According to PBEsol+D3(BJ), a sheet of In4Te2SeS (Pm) (1 layer) (remark: doubtful) has an ionization potential of 5.20 eV. According to PBE+D3(BJ), InGaAl4N6 (Cm) has an effective mass of electrons of 0.27 m0. According to r2SCAN, the neutral point defect V(As) in WZ AlAs (arsenic-rich, 36 atoms/cell) has an E_f of 4.51 eV. According to rev-vdW-DF2, the neutral point defect Se(Ta) in MoTaSe4 (P-6m2) (24-site supercell) has an average DOS within approximately ±0.4 eV of the Fermi level of 0.216 states/eV per atom. At the PBE+D3(BJ) level, a nanosheet of Sb2Se3 (Pnma) (1 ML) shows an average nearest-neighbour interatomic distance of 2.716 angstrom, a separation of the outermost nuclei along the surface normal of 6.252 angstrom, a lattice parameter a of 3.991 angstrom and a unit-cell edge length b of 9.716 angstrom. According to WC, the MoWTa (010) surface (Amm2) (slab thickness = 6.8 Å) (remark: doubtful: it includes the strain energy of another functional's geometry) has a surface energy γ of 3.45 J/m2. At the r2SCAN level, the neutral point defect V(Cr) in GaCrO3 (R3c) (40-site supercell) shows a mean radial shift ⟨Δr⟩ of the defect's first neighbours (negative if inward) of 0.151 angstrom and a maximum host-atom displacement of 0.204 angstrom. According to LDA, the point defect As(Ge) (site 4 of 4) in Sn3Ge4Si5 (P3m1) (on 1 of 12 sublattice sites) has a lattice parameter a of 4.052 angstrom, a cell length c of 20.06 angstrom, a mean dopant–neighbour distance over the 4 closest atoms of 2.481 angstrom and a volume change per atom of 0.174 %. At the optB86b-vdW level, the SiC (100) surface (Ama2) (slab thickness = 8.6 Å) (remark: doubtful: it includes the strain energy of another functional's geometry) shows a surface energy γ of 0.43 J/m2. Measurements on SiC (hexagonal, P63mc) find a mean surface energy of 3 J/m². At the PBE level, VZrC2 (R-3m) (remark: doubtful: it includes the strain energy of another functional's geometry) shows a formation energy of -0.65 eV atom⁻¹. According to PBEsol, the neutral point defect H(i) in In3AlS6 (R3) (30-atom supercell, elemental reference states) has an E_f of 1.02 eV. According to PBE, the bcc Fe (001) surface (slab thickness = 4.3 Å) (remark: doubtful: it includes the strain energy of another functional's geometry) has a surface energy γ of 2.48 J/m2. Experiment gives Fe (δ, Im-3m) a mean surface energy of 2.08 J/m² (solid at melting point).